Simulation summary

formula	case	method	remark	defect-induced Si 2p core-level binding-energy shift without final-state effects, for an individual atom 0.0 Å from the defect centre [eV]	defect-induced Si 2p core-level binding-energy shift without final-state effects, for an individual atom 2.3 Å from the defect centre [eV]	initial-state contribution to the defect-induced Si 2p binding-energy shift ΔEB, averaged over 2 atoms at a distance of 2.4 Å from the defect center [eV]	defect-induced O 1s core-level binding-energy shift without final-state effects, for an individual atom 3.3 Å from the defect centre [eV]	defect-induced O 1s core-level binding-energy shift without final-state effects, for an individual atom 3.4 Å from the defect centre [eV]	defect-induced O 1s core-level binding-energy shift without final-state effects, for an individual atom 3.5 Å from the defect centre [eV]
(001)Si/SiO2 structure (model no. 2)	Si dangling bond (backed by three Si, a centre of the Pb family) (charge 0; spin moment 1 μB; 1.1 Å into the Si from the interface; nearest its centre are Si at 0.0 Å, Si at 2.3 Å and Si at 2.4 Å) in a stack	PBEsol on HSE06 geometries	atoms' shifts narrowly missed their lab check; one small model of the interface	0.22	0.06	0.03	0.01	0.00	-0.01